Formula  Space group  System  Theory  Result  measured
Heusler ScPd2Sn  Fm-3m  +1% uniaxial strain along [001]  r²SCAN  calculated band gap 0.00 eV  unstrained ScPd2Sn (BiF3 type, Fm-3m): band gap = 0 eV (a metal, no gap)
In2SeCl4  I4/mmm  -  HSE  ρ 3.278 g cm⁻³; avg. NN distance rNN 2.705 Å; lattice constant a 7.311 Å; c 8.537 Å; Cl-site bond distance averaged over the first neighbor shell 2.445 Å  -
Ca4 O5 Zn1  No. 79  shear strain of +5.4% between the [001] and [110] directions  HSE  lowest Γ-point phonon frequency excluding acoustic modes (imaginary reported as negative) 96.03 cm-1  -
Na1 S1 Se1 Y1  No. 160  -  r²SCAN  harmonic average of the effective mass of holes over crystal directions 0.573 m₀  -
Co1 Cu6 Pt5  No. 189  -  GGA-PBEsol  bulk modulus 219 GPa  -
As1 Cs1 Mg4 P2  No. 123  -  LDA (VWN)  conduction-band effective mass 0.35 m₀  -
YLuGe2O7  C2  -  r2SCAN+D3(BJ)  conduction-band effective mass 0.43 m₀  -
Cd1 Na1 S4 Sn1 Tl1  No. 82  -  MS0  harmonic average of the effective mass of holes over crystal directions 1.535 m₀  -